Simulation summary

compound; space group; case; functional; result
tetragonal TaTi2C3(110) slab; No. 129; slab: large; r²SCAN; r²SCAN adsorption energy of H -0.36 eV
orthorhombic PbAuPdP2(112) slab; No. 63; slab: large; r²SCAN; "r²SCAN adsorption energy of H -0.62 eV; ΔE_ads(CO) at the r²SCAN level -0.46 eV; r2SCAN adsorption energy of H relative to that of CO -0.17 eV"